{"compound": "α-Al2O3 (surface orientation (0001), no adsorbates)", "system": "ordered monolayer of the amine C18H39N (R-NH2 → RNH2*, R = octadecyl), 3.41 molecules per nm², 2 per cell", "method": "rev-vdW-DF2", "remark": "this kind of calculation missed its lab check; such changes were mostly too negative", "change in work function after coating, taken as the vacuum-level step with band bending neglected [eV]": -2.07}
{"compound": "SiHN(CH3)2* → SiN(CH3)2* + H* on the Si-terminated tetragonal MoSi2(112) surface", "method": "rev-vdW-DF2", "remark": "this method missed its lab check; the surface itself rearranges; a lower path, on which other bonds change too, may exist; the barrier may be too low, as DFT didn't follow the whole path", "activation barrier relative to the adsorbed reactant [eV]": 0.92}
{"compound": "SiH2Cl2(a) → SiHCl2(a) + H(a) on the Ni(111) facet", "method": "harmonic transition-state theory on optB88-vdW//rev-vdW-DF2", "remark": "the same calculation in rev-vdW-DF2 missed its lab check on barriers; it probably has a faster way to split; no saddle, as the path falls straight to the products; a reactant or product has no intact minimum", "log10 of the reverse reaction rate per site in s⁻¹ at unit coverages and 300 °C": 9.6}
{"compound": "methylated amorphous SiO2 (a model of SiOCH), with 2.8 Si-CH3 and 1.4 OH per nm²", "system": "reaction O-H* + BuCN → O-(BuCN·H)* (BuCN = pentanenitrile), 1.45 nm² cell, gas at 10 Pa", "method": "transition-state theory on rev-vdW-DF2//r2SCAN+rVV10", "remark": "this method missed its lab check on sticking probabilities; one patch of a glass that a learned potential made; the product can fall back, so it assumes a further step that takes 1 s; the slab may have a lower form", "log10 of the site-normalised net rate (s⁻¹) at 150 °C, parallel reactions not considered": -14.7, "log10 of the site-normalised net rate (s⁻¹) at 250 °C, parallel reactions not considered": -12.1, "log10 of the site-normalised net rate (s⁻¹) at 350 °C, parallel reactions not considered": -10.7, "log10 of the site-normalised net rate (s⁻¹) at 450 °C, parallel reactions not considered": -11.2}
{"compound": "amorphous indium zinc oxide with an atomic In:Zn ratio of 1:5", "system": "Zn atom (with a share of the trapped electrons; neighbours O at 2.01, 2.02 and 2.11 Å; nearest metal Zn at 2.54 Å; 2.5 Å from the defect) at an O vacancy holding one H (charge -1; as H on metal; the missing O was bonded to 1 In and 3 Zn; nearest metals Zn at 1.8 Å, Zn at 2.2 Å, In at 2.3 Å, Zn at 2.5 Å and Zn at 3.1 Å)", "method": "r2SCAN ΔSCF", "remark": "not checked against measurements; a learned potential made the glass; it may ionize in a larger cell; metals trap two of the electrons, and in HSE06 such forms are almost never as stable as charge +1; without the cell's charged background, about 0.2 eV higher per unit of positive charge", "XPS chemical shift ΔEb of the Zn 2p level relative to its mean in the defect-free film [eV]": -0.02}
{"compound": "(-111) crystal plane of beta-phase ZrF4, as a surface", "system": "ligand transfer F* + BCl3 → Cl* + BFCl2, which hands Cl to a top Zr atom (originally bonded to 6 F), 1.80 nm² cell", "method": "r2SCAN+rVV10", "remark": "this method missed its lab check on barriers", "energy barrier from the adsorbed state [eV]": 0.44, "energy of the TS referenced to the separated reactants [eV]": -0.09, "activation energy of the reverse reaction, measured from the adsorbed products [eV]": 0.68, "Ea,overall (largest rise from any state to a later one, incl. desorption) [eV]": 0.44}
{"compound": "interstitial F at the Σ5 (310)[001] symmetric tilt grain boundary in fluorite CoSi2", "system": "1.12 solute atoms per nm²", "method": "r2SCAN + Landauer transport", "remark": "this method missed its lab check on pure metals' clean boundaries; a lower structure may exist; may not be converged", "change in specific resistance relative to the clean grain boundary [fΩ m²]": 0.7, "resistance-area product [fΩ m²]": 3.05, "mean electron reflection probability [%]": 70.8, "ballistic Landauer conductance per unit area [×10¹⁵ S/m²]": 0.2322}
{"compound": "α-AlF3(01-12) decorated with a single added AlF3 unit", "system": "ligand transfer F* + AlCl(CH3)2 → Cl* + AlF(CH3)2, which hands Cl to the added Al atom (originally bonded to 5 F), 1.92 nm² cell", "method": "transition-state theory on r2SCAN+rVV10", "remark": "this method missed its lab check on barriers; a higher saddle may lie on the way; a more strongly bound state lies off this path; the barrier may be largely the molecule's release from another site; the products lie above the transition state", "lg(k/s⁻¹) at 150 °C, reactant already adsorbed": -8.1, "lg(k/s⁻¹) at 250 °C, reactant already adsorbed": -3.9, "lg(k/s⁻¹) at 350 °C, reactant already adsorbed": -1.0}